{"formula": "AgCu2PSe4", "sg": "P-42m", "case": "on the lattice of AgCu2VSe4", "xc": "DFT (PBEsol)", "density of states within about 0.2 eV of the Fermi energy [states/eV per atom]": 0.836}
{"formula": "tetragonal Zr4CaN5", "sg": "I4/m", "xc": "r2SCAN meta-GGA", "density of states within about 0.2 eV of the Fermi energy [states/eV per atom]": 0.252}
{"formula": "hexagonal MoN (molybdenum mononitride)", "sg": "P63/mmc", "case": "+3% [0001]/[11-20] shear strain", "xc": "r2SCAN+SOC", "density of states within about 0.2 eV of the Fermi energy [states/eV per atom]": 0.363, "elastic strain energy [meV atom⁻¹]": 6.483, "shear stress σs [GPa]": 6.957}
{"formula": "Pt2Si", "sg": "I4/mmm", "xc": "r2SCAN meta-GGA", "density of states within about 0.2 eV of the Fermi energy [states/eV per atom]": 0.236, "avg. Fermi velocity vF [10⁵ m/s]": 11.14}